Simulation summary

compound  symmetry  case  theory  remark  result
SiFI2(ads) → SiI2(ads) + F(ads) on CoSi(100) with mixed Co/Si termination  -  -  r2SCAN+rVV10//rev-vdW-DF2  not checked against measurements; the slab's lower magnetic state isn't used  reaction energy relative to isolated adsorbed species, without coadsorbate interactions 0.10 eV
clean Cu(111) surface  -  reaction [C2H5O]* + HfCp(NMe2)3 → NMe2* + [C2H5O]Hf(C5H5)(NMe2)2 (HfCp(NMe2)3 = (cyclopentadienyl)tris(dimethylamido)hafnium) at a full inhibitor layer of ethanol (bound by EtOH → C2H5O* + ½ H2; 4.7 per nm²), 1.48 nm² cell, gas at 10 Pa  transition-state theory on rev-vdW-DF2//r2SCAN+rVV10  not checked against measurements; an unconfirmed saddle; the separated products may be too high; with estimated vibrations  log10(net TOF / s⁻¹) at 150 °C, without competing reactions -11.7; log10(net TOF / s⁻¹) at 250 °C, without competing reactions -9.9; log10(net TOF / s⁻¹) at 350 °C, without competing reactions -8.7
Ti at the Σ5 (310)[001] symmetric tilt grain boundary of Ir (fcc)  -  substituting for Ir, 4.28 solute atoms per nm²  PBEsol+SOC + Landauer transport  the same calculation in r2SCAN missed its lab check on pure metals' clean boundaries; may not be converged  solute contribution to the specific grain boundary resistance 0.185 fΩ m²; AR 1.01 fΩ m²; mean electron reflectivity 66.3 %; area-normalized Landauer conductance 0.6566 ×10¹⁵ S/m²
CuAl2  I4/mcm  free-standing 1.84 nm thick (110) film, 17 atomic layers, both faces Al-terminated and cut 1.35 Å above the next Al layer  PBEsol on rescaled r2SCAN geometries  -  g(E$_{F}$), electronic density of states per atom at the Fermi level 0.360 states/(eV atom)
amorphous Si$_{3}$N$_{4}$ with surface densities of 4.3 NH$_{2}$ and 4.3 NH per nm²  -  reaction N-H* + HfCp2Cl2 → N-Hf(C5H5)2Cl* + HCl (HfCp2Cl2 = dichlorobis(cyclopentadienyl)hafnium) at a full inhibitor layer of acetic acid (bound by AcOH + NH2* → C2H3O2* + NH3; 4.3 per nm²), 1.16 nm² cell, gas at 10 Pa  transition-state theory on optB88-vdW//r2SCAN+rVV10  not checked against measurements; a higher saddle may lie on the way; a spectator ligand has slipped on or left its metal; its edge-sharing tetrahedra may be unusually reactive; one patch of a glass that a learned potential made; the slab has a lower form; with estimated vibrations  decadic logarithm of the rate coefficient in s⁻¹ for reaction out of the adsorbed state at 250 °C -23.3
adsorbed CH$_{2}$CO on Pt(111)  -  -  detailed balance with unit sticking on r2SCAN+rVV10//rev-vdW-DF2  the same calculation in rev-vdW-DF2 missed its lab check on binding energies  log10 k$_{des}$(200 °C) in s⁻¹ -4.3; log10 k$_{des}$(300 °C) in s⁻¹ -0.6; log10 k$_{des}$(400 °C) in s⁻¹ 2.0
hydroxylated hexagonal La$_{2}$O$_{3}$(0001) (10.0 OH/nm²)  -  reaction HfCl4 → HfCl3* + Cl*, 1.20 nm² cell, gas at 10 Pa  transition-state theory on rev-vdW-DF2//r2SCAN+rVV10  this method missed its lab check on sticking probabilities; includes a rearrangement of the surface; other bonds change too; the slab has a lower form; the surface has many forms, and lower ones may exist  Arrhenius activation energy referenced to the adsorbed state at 250 °C 0.69 eV; decadic logarithm of the rate coefficient in s⁻¹ for reaction out of the adsorbed state at 250 °C 6.2; log10 of the forward rate per site in s⁻¹ at 250 °C, ignoring the reverse reaction 4.1
a free-standing (111) film of 3 cation layers cut from non-polar orthorhombic (Pbcn) ZrO2  -  indexed on a 5.0 × 5.6 × 5.2 Å cell, bare  one-shot HSE06 on r2SCAN+rVV10 orbitals and geometries  not checked against measurements  parent bulk phase energy with the monoclinic (P21/c) bulk set to zero 108.6 meV per cation
Hf$_{0.5}$Zr$_{0.5}$O$_{2}$ in the polar orthorhombic Pca2_1 phase  -  (101) film at -3% biaxial strain, one quasi-random Hf16Zr16O64 cell, single domain, axis 1 the long one and 3 along the polarization as counted from fluorite  DFT (r2SCAN)  not checked against measurements  d$_{33}$,f along the film normal -8.29 pm/V
amorphous InGaZnO4 (cooled at 270 K/ps)  -  O vacancy holding one H (charge 0; as H on metal; the missing O was bonded to 2 In, 1 Ga and 1 Zn; nearest metals Ga at 1.8 Å, Zn at 1.8 Å, In at 2.3 Å, In at 3.5 Å and In at 3.6 Å)  hybrid DFT (HSE06)  not checked against measurements; a learned potential made the glass  energy of charge state q minus the mean energy of states q−1 and q+1 (q is never stable when positive) 1.35 eV
gaseous SF3⁻  -  singlet, anion of: sulfur trifluoride  ωB97X-D3(BJ)  -  harmonic vibrational frequency of mode 1 of 6 (ascending order) 282 1/cm; harmonic vibrational frequency of mode 2 of 6 (ascending order) 301 1/cm; harmonic vibrational frequency of mode 3 of 6 (ascending order) 382 1/cm; harmonic vibrational frequency of mode 4 of 6 (ascending order) 444 1/cm; harmonic vibrational frequency of mode 5 of 6 (ascending order) 485 1/cm; harmonic vibrational frequency of mode 6 of 6 (ascending order) 763 1/cm
clean Co(0001) surface  -  reaction Mo(MeCp)(CO)2(NO) → Mo(MeCp)(CO)(NO)* + CO* (Mo(MeCp)(CO)2(NO) = dicarbonyl(methylcyclopentadienyl)(nitrosyl)molybdenum), 0.84 nm² cell, gas at 10 Pa  transition-state theory on rev-vdW-DF2//r2SCAN+rVV10  this method missed its lab check on sticking probabilities; a higher saddle may lie on the way; the product can fall back, so it assumes a further step that takes 1 s  log10(net TOF / s⁻¹) at 150 °C, without competing reactions 2.9; log10(net TOF / s⁻¹) at 250 °C, without competing reactions 2.5; log10(net TOF / s⁻¹) at 350 °C, without competing reactions 2.2; log10(net TOF / s⁻¹) at 450 °C, without competing reactions 2.1